orthorhombic TiZrHfGeO8 in #16 | PBEsol+U (remark: doubtful: the cell and its end members may not have kept one structure) | energy of mixing from HfZrTi2O8 and HfZrGe2O8 in the P422 structure: -18.63 meV/atom